First-principles data

CrSi2 (space group P6422) / DFT-HSE06 / calculated direct band gap 1.590 eV; vs measured: smallest direct gap = 0.67 eV (optical absorption)
ordered Ca₀.₅Sr₀.₅SnO₃ (space group P4/mmm) / DFT-PBEsol / calculated direct band gap 2.474 eV
ordered RbTa₀.₅Nb₀.₅O₃ (space group Fm3̄m) / DFT-HSE06 / calculated direct band gap 2.974 eV
Bi₂Se₃, freestanding sheet / HSE06@PBE / calculated direct band gap 1.754 eV